{"formula": "Ba2SrIrO6", "sg": "C2/m", "case": "(010) slab", "xc": "band alignment (HSE06, as a correction to r2SCAN)", "remark": "about 1.9 eV less on a face of like energy", "HSE06 VBO for holes coming from InP [eV]": 0.15, "limiting energy barrier from InP at the lowest-energy facet with the HSE06 hybrid functional [eV]": 0.15}